Formula	Space group	System	Functional	Remark	Result
gas-phase dissociation BH2(NEt2) → BH2 + NEt2	-	-	PBE0-D3(BJ)//ωB97X-D3(BJ)	not checked against measurements	BDE at 0 K 5.45 eV
monoclinic P21/c HfO$_{2}$ with 6.25% cation-site Gd doping and 1.56% of O sites vacant for charge compensation	-	clamped to the polar phase's (001) plane at -1% biaxial strain, in its own lowest orientation, one quasi-random Hf30Gd2O63 cell	PBEsol	not checked against measurements	mean static dielectric constant at fixed strain 17.5; out-of-plane static permittivity at fixed strain, long axis along the film normal and twofold axis in plane 15.2; average ion-clamped dielectric constant ε$_{∞}$ 4.91; lowest eigenvalue of the clamped static dielectric tensor 14.9; intermediate principal static dielectric constant at constant strain 18.5; largest eigenvalue of the static dielectric tensor at fixed strain 19.2
amorphous oxide with a metal composition of In:Ga:Zn = 2:2:1	-	In atom (with a share of the trapped electrons; neighbours O at 2.10, 2.33, 2.44 and 2.46 Å; nearest metal Zn at 2.66 Å; 3.22 Å from the defect) at interstitial H (charge -1; as a hydroxyl; nearest metals In at 2.5 Å, Zn at 2.5 Å, In at 2.9 Å, Zn at 3.0 Å and In at 3.2 Å)	HSE06 ΔSCF on r²SCAN geometries	not checked against measurements; a learned potential made the glass; metals trap two of the electrons, and in HSE06 such forms are almost never as stable as charge +1; includes a lasting rearrangement of the glass; without the cell's charged background, about 0.2 eV higher per unit of positive charge	In 3d core-level binding energy shift relative to the In average in the defect-free film -0.53 eV
Be-doped rock-salt MgO (2 Be replacing Mg in 16 formula units)	-	one quasi-random cell, (001) film clamped to the lattice of VN, space group P1	LDA	not checked against measurements	elastic strain energy relative to the stress-free state 17.6 meV per formula unit; average in-plane stress σ$_{avg}$ (> 0 for tension) -7.4 GPa; biaxial epitaxial strain η (negative = compressive, positive = tensile) -2.26 %
aqueous cleavage of the Si-N bond of SiF3-N(SiH3)2 (a cluster model of silicon nitride) by HO2⁻ (keeping its O-O bond)	-	3 further explicit waters, etchant at 1 mol/L, associative path	PBE0-D3(BJ)/SMD//B3LYP-D4	this method missed its lab check; no saddle was found, so a constrained structure stands in for it; in ωB97M-V/SMD it lies below a neighboring minimum, so is no barrier from that side	Gibbs energy of activation Δ‡G for TS1 measured from the isolated reactants (formation of the Si-O bond, 25 °C) 24.7 kJ/mol
the gas-phase dissociative ionization e⁻ + SeH(OEt) → SeH⁺ + OEt + 2 e⁻	-	-	B2GP-PLYP-D3(BJ)//ωB97X-D3(BJ)	not checked against measurements; a structure keeps a stray imaginary mode	thermodynamic energy threshold E$_{thr}$ at 0 K 11.85 eV
Si(100)-(2×1), with one H on each dimer atom	-	3-hexyne adsorbed, 1.18 nm² cell	ωB97M-V//r²SCAN+rVV10	not checked against measurements	non-dissociative adsorption energy (negative if bound) -0.45 eV
wurtzite GaN co-doped with Ca (8.33% of cation sites) and Si (8.33% of cation sites)	-	(0001) film at +2% biaxial strain, one quasi-random Ga40Ca4Si4N48 cell	r2SCAN	the same calculation in r2SCAN+rVV10 missed its lab check	high-frequency dielectric constant perpendicular to the c axis 5.52; ε∞ (E ∥ c) 5.55
amorphous Ga2O3	-	O atom (neighbours Ga at 1.89 Å (which has 3 O), Ga at 1.91 Å (5 O), Ga at 2.22 Å (5 O), Ga at 2.32 Å (5 O); 3.08 Å from the defect) at an O vacancy holding one H (charge 0; as H on metal; the missing O was bonded to 3 Ga; nearest metals Ga at 1.7 Å, Ga at 1.8 Å, Ga at 2.1 Å, Ga at 3.4 Å and Ga at 3.4 Å)	HSE06 on r²SCAN geometries	a learned potential made the glass; this form is never the stable one in HSE06	l = 0 component of the spin population in the atom's PAW augmentation sphere 0.005 electrons; n$_{p}$↑ − n$_{p}$↓ within the atomic PAW sphere 0.069 electrons
pristine Cu(111)	-	reaction [C2H3O2]* + HfCp(NMe2)3 → NMe2* + [C2H3O2]Hf(C5H5)(NMe2)2* (HfCp(NMe2)3 = (cyclopentadienyl)tris(dimethylamido)hafnium) at a full inhibitor layer of acetic acid (bound by AcOH → C2H3O2* + ½ H2; 6.7 per nm²), less one molecule per cell,, 1.48 nm² cell	r²SCAN+rVV10	an unconfirmed saddle	Hf–O distance between the reacting atoms in the transition state 2.10 Å; Hf–N distance between the reacting atoms in the transition state 2.89 Å; N–Cu distance between the reacting atoms in the transition state 2.03 Å
a-InZnO (In:Zn = 1:2)	-	O atom (bonded to 1 In and 3 Zn; 3.59 Å from the defect) at interstitial H (charge -1; as H on metal; nearest metals Zn at 1.5 Å, In at 2.2 Å, Zn at 2.5 Å, In at 2.6 Å and Zn at 2.8 Å)	HSE06 on r²SCAN geometries	such values missed their lab check; a learned potential made the glass; usually not the lowest form at this charge; includes a lasting rearrangement of the glass	nuclear quadrupole coupling constant C_Q of ¹⁷O -3.06 MHz
OH-terminated α-cristobalite SiO$_{2}$(101) with 4.9 single Si-OH groups per nm²	-	band of the O-H stretch of hydrogen-bonded OH bonded to Si (the lower in wavenumber of 2 such; one mode per cell) at the reacting site after the step O-H* + SiMe2(NMe2)2 → O-SiMe(NMe2)2* + CH4, 1.6 nm² cell	PBEsol	not checked against measurements; the product may have lower forms	out-of-plane IR intensity per cell 1300 km/mol
low-density amorphous InGaZnO$_{4}$ (5.53 g/cm³)	-	Zn atom (bonded to 4 O; 2.48 Å from the defect) at an O vacancy holding one H (charge +1; as H on metal; the missing O was bonded to 1 Ga and 2 Zn; nearest metals Zn at 2.1 Å, Ga at 2.2 Å, Zn at 2.5 Å, Zn at 3.3 Å and Ga at 3.8 Å)	r2SCAN	not checked against measurements; a learned potential made the glass; includes a lasting rearrangement of the glass; without the cell's charged background, about 0.2 eV higher per unit of positive charge; with the core hole its sign may differ	Zn 1s BE shift (initial state only) vs. mean Zn BE of the defect-free film 0.20 eV; initial-state zinc 1s core-electron binding energy minus that of the same atom without the defect 0.58 eV
gaseous GeI4	-	name: germanium tetraiodide	ωB97X-D3(BJ)	-	ZPE 0.088 eV; harmonic frequency of the softest vibrational mode 54 cm^-1; highest normal-mode frequency (harmonic) 300 cm^-1
fluorosilicate glass (SiOF) with 7 atomic percent fluorine (model composition Si$_{36}$F$_{8}$O$_{68}$)	-	one H2O molecule, at one cell's bottleneck, in a ring of 7 Si and 7 O atoms, centred 2.08 Å from the nearest atom of the undisturbed glass, closest contact H to O 2.17 Å	r²SCAN+rVV10	not checked against measurements; the glass is a bond-switching model; one of the path's saddles is unconfirmed, so the barrier may be too low	activation energy for permeation, from the gas phase to the top of the easiest path through the glass 0.00 eV; diffusion energy barrier ΔE$_{diff}$ (top of the easiest pathway through the glass, with the lowest-energy site as zero) 0.57 eV; zero-point energy correction to the permeation barrier 0.09 eV
Rh(CH$_{2}$CHCH$_{2}$)(CO)$_{2}$* on Al/Rh-terminated RhAl(110)	-	-	rev-vdW-DF2	-	ΔZPE of adsorption 0.01 eV; net Bader charge of the adsorbate -0.63 e; work function change upon adsorption at one adsorbate per 1.01 nm² -0.42 eV; harmonic ν$_{max}$ of the adsorbate 3118 cm^-1
β-Ga2O3 (C2/m) with Hf on 8.33% of the Ga sites (3.2×10²¹ cm⁻³)	-	periodic array of neutral dopants, site beside 6 O, at the undoped r2SCAN lattice, no spin-orbit coupling	HSE06 on r²SCAN geometries	this method missed its lab check	Fermi energy E$_{F}$ above the valence-band maximum (VBM) 6.016 eV; absorption-edge blueshift 1.891 eV; electron optical effective mass 0.570 m_e; unscreened plasma frequency 2.77 eV
surface decomposition of AlH$_{2}$Cl* to AlH$_{2}$* + Cl* on the Al termination of Al$_{3}$Ta(110)	-	-	harmonic transition-state theory on RPBE//rev-vdW-DF2	-	200 °C forward rate constant, log10(k/s⁻¹) 6.7; 300 °C forward rate constant, log10(k/s⁻¹) 7.8; 400 °C forward rate constant, log10(k/s⁻¹) 8.6; 300 °C reverse rate constant per site at unit coverages, log10(k/s⁻¹) 12.1; log10 of the reaction probability per incident gas molecule at 300 °C 0.0
amorphous In-Ga-Zn oxide (In:Ga:Zn = 4:1:1)	-	O atom (neighbours Ga at 1.91 Å (which has 5 O), Ga at 2.05 Å (4 O), In at 2.10 Å (5 O), In at 2.24 Å (6 O); 2.73 Å from the defect) at an O vacancy holding one H (charge 0; as H on metal; the missing O was bonded to 3 In and 1 Zn; nearest metals In at 1.9 Å, Ga at 1.9 Å, In at 2.5 Å, In at 3.0 Å and Zn at 3.0 Å)	HSE06 on r²SCAN geometries	a learned potential made the glass; the structure isn't a minimum in HSE06; it may ionize in a larger cell; this form is never the stable one in HSE06	l = 0 component of the spin population in the atom's PAW augmentation sphere 0.004 electrons; n$_{p}$↑ − n$_{p}$↓ within the atomic PAW sphere 0.033 electrons
bare, unpassivated (001) surface of the C54 polymorph of TiSi$_{2}$	-	C atom (in C2H6AlCl; bonded to 3 H and Al, and to Ti of the surface; one of 2 alike) of reacted AlMe2Cl (inserted into a surface bond), coverage 0.64 per nm²	RPBE ΔSCF on r²SCAN+rVV10 geometries	its lab check passed, but had no case like this; the thin slab distorts; the surface is metastable, as it has a lower form; other products may be lower	C 1s XPS peak position on a Fermi-referenced binding-energy scale calibrated with one measured line 284.02 eV
BH$_{2}$F(ads) → BH$_{2}$(ads) + F(ads) on the Rh(211) surface	-	-	harmonic transition-state theory on r²SCAN+rVV10//rev-vdW-DF2	the same calculation in rev-vdW-DF2 missed its lab check on barriers; only an estimate, as no saddle converged; the slab's lower magnetic state isn't used	200 °C forward rate constant, log10(k/s⁻¹) -9.6; 300 °C forward rate constant, log10(k/s⁻¹) -5.6; 400 °C forward rate constant, log10(k/s⁻¹) -2.8; 300 °C reverse rate constant per site at unit coverages, log10(k/s⁻¹) -2.2; log10 of the reaction probability per incident gas molecule at 300 °C -0.5
surface decomposition of Ti(C$_{2}$H$_{5}$)Br$_{3}$* to Ti(C$_{2}$H$_{4}$)Br$_{3}$* + H* on the Al termination of Al$_{3}$Ti(110)	-	-	RPBE//rev-vdW-DF2	-	E$_{TS}$ − E$_{IS}$, with the adsorbed reactant as initial state 1.63 eV
TiN(100) (clean surface)	-	(benzene)(1,3-cyclohexadiene)ruthenium adsorbed on a full inhibitor layer of butanethiol (bound by BuSH → C4H9S* + ½ H2; 5.6 per nm²), less one molecule per cell,, 1.78 nm² cell	r²SCAN+rVV10	the reference layer relaxed to a lower form	nearest molecule-to-inhibitor H-H distance 2.19 Å; height of the precursor's Ru relative to the undisturbed layer's topmost non-H atom 2.5 Å; Bader net charge of the adsorbate 0.01 e
cubic gallium(III) arsenide (GaAs)	F$\bar{4}$3m	oxygen on the arsenic sublattice at the As-core 90° Shockley partial dislocation, Burgers vector 1/6⟨112⟩, line along ⟨110⟩, glide plane (111), core structure: glide set, with the double-period reconstruction, one defect per 16.0 Å of line	r2SCAN	-	nearest-neighbour distance of O in the bulk, charge state +1 2.01 Å; net charge on the oxygen atom from Löwdin population analysis, for the bulk defect with total charge +1 -0.67 e